DFT results

strained cells' stresses (r2SCAN+rVV10) gives Li2BaGeSe4 (space group I-42m) (temperature: 300, bands: hse06, carriers: holes, doping: 19) a P-wave modulus M as provided to AMSET of 65 GPa.
strained cells' stresses (r2SCAN+rVV10) gives AuAlSnTe4 (space group I-4) (temperature: 600, bands: hse06, carriers: holes, doping: 19) a P-wave modulus M as provided to AMSET of 57 GPa.